r²SCAN run on InAu2MgBa in I-4m2, tetragonal (remark: metallic, and in good metals electrons carry most of the heat) finished: Pugh's ratio B/G = 3.48, longitudinal acoustic velocity = 3.00 km/s, shear-wave speed c_s = 1.37 km/s, average elastic wave velocity v_m = 1.54 km/s, Debye temperature θ_D = 156 K, minimum lattice thermal conductivity κ_min = 0.37 W/m·K